Simulation summary

Within a mean-field microkinetic model on r2SCAN+rVV10//rev-vdW-DF2 (worse than guessing on published processes), thermal atomic layer deposition of Rh on Rh(111) from RhCl₃ and N₂H₄, with RhCl₃ dosed first (doses: 10 Pa for 2 s then 100 Pa for 10 s, with 5 s purges) (remark: this model missed its lab check; the slab's lower magnetic state isn't used; unlimited, CVD-like growth from an endless supply of gas) is found to have a net Rh growth per cycle (400 °C) of 5.3 atoms/nm².